Simulation summary

With r2SCAN, we obtain for amorphous Si0.54Y0.4B0.06O0.98N0.53 (remark: a learned potential made the glass) an εs of 11.5.